Calculated properties

With HISS, we obtain for carbon on the oxygen site in o-HfO₂ (#29) (O site with Hf coordination number 3 and average bond distance 2.10 Å, supercell moment 1 μB for charge +1, 0 μB for charge 0, metastable atomic arrangement for charge +1) a mass-weighted structural difference ΔQ = (Σ mi ΔR_i²)^½ between charge states +1 and 0 of 3.04 amu^½ Å and a max. atomic displacement, +1/0 of 0.14 Å. With r²SCAN, we obtain for a cadmium substitutional in diamond cubic Si (#227) (total spin moment of 1 μB in the -1 charge state and 0 μB in the -2 charge state) a mass-weighted structural difference ΔQ = (Σ mi ΔR_i²)^½ between charge states -1 and -2 of 1.12 amu^½ Å and a max. atomic displacement, -1/-2 of 0.06 Å.